formula, system, functional, remark, result
Ge-I, "substitutional iron, lowest formation energy configuration for each q", DD-r2SCAN, -, "relaxation volume (charge -2, Fermi level at the valence band top) 2.7 Å³; relaxation volume (charge -2, Fermi level at the conduction band bottom) -12.8 Å³; slope of the formation energy with tensile biaxial strain in the (001) plane (charge -2, Fermi level at the valence band top, minimum over orientations) -26 meV/%; slope of the formation energy with tensile biaxial strain in the (001) plane (charge -2, Fermi level at the valence band top, maximum over orientations) 2 meV/%; slope of the formation energy with tensile strain under uniaxial stress along [110] (charge -2, Fermi level at the valence band top, minimum over orientations) -13 meV/%; slope of the formation energy with tensile strain under uniaxial stress along [110] (charge -2, Fermi level at the valence band top, maximum over orientations) 1 meV/%"
the reaction MoCp(CO)2(NO)* → MoCp(CO)2* + NO* on Mo(110) precovered with 9.1 NH per nm², 1.75 nm² cell, r2SCAN+rVV10//rev-vdW-DF2, "the same calculation in rev-vdW-DF2 missed its lab check on clean surfaces' barriers; the layer has a lower arrangement that the search missed; the layer rearranges into a higher form than its reference, and a lower one may exist", "activation barrier from the adsorbed reactant 1.05 eV; energy of the transition state relative to the gas-phase reactant -4.87 eV; energy of the transition state less that on the clean surface, both relative to the gas 1.39 eV"